FeNi₂Cu (I4/mmm, tetragonal) by DFT (r2SCAN) -> electric field gradient (EFG) Vzz at iron nuclei -0.68 ×10²¹ V/m², electric field gradient asymmetry η at the iron nucleus 0.00, electric field gradient (EFG) Vzz at nickel nuclei -0.67 ×10²¹ V/m², electric field gradient asymmetry η at the nickel nucleus 0.00, size of the Ni NMR quadrupolar coupling CQ 2.61 MHz, highest-frequency Ni NQR line 1.31 MHz
Sc3Ir4Si4 (Immm) by DFT (r2SCAN) (remark: metallic, and in good metals electrons carry most of the heat) -> bulk/shear modulus ratio 2.07, vl 5.73 km/s, shear-wave speed cs 3.10 km/s, average speed of sound 3.46 km/s, ΘD 412 K, κL,min 1.1 W/(m K)
KIn₂PuI₆ (R3, rhombohedral) by r2SCAN+rVV10 shifted to the HSE06 gap -> refractive index perpendicular to the c axis at 589 nm 2.24, refractive index along the c axis at 589 nm 2.14
C12H14BiBr5N2 (P21) by r2SCAN+rVV10 -> me*[100] 2.1 m0, effective electron mass in the b direction 5.2 m0, electron effective mass perpendicular to the ab plane 14 m0
Ga₄SnBi (F4̄3m, cubic) by DFT (r2SCAN) -> real part of the dielectric function at 633 nm -54, imaginary part of the dielectric constant at a wavelength of 633 nm 23
Sr2FeF6 (P21/c) by r2SCAN+U -> enthalpy of formation -3.62 eV/atom
Sc₂Rh₅InGe₂ (P4/mbm, tetragonal) by DFT (r2SCAN) -> minimum rhodium–germanium bond distance d_min 2.43 Å, minimum scandium–germanium bond distance d_min 2.71 Å, minimum rhodium–indium bond distance d_min 2.76 Å
Er₁₂Re₅C₁₅ (P6̄2m, hexagonal) by DFT (r2SCAN) (remark: metallic, and in good metals electrons carry most of the heat) -> bulk/shear modulus ratio 1.82, vl 4.88 km/s, shear-wave speed cs 2.75 km/s, average speed of sound 3.06 km/s, ΘD 366 K, κL,min 0.94 W/(m K)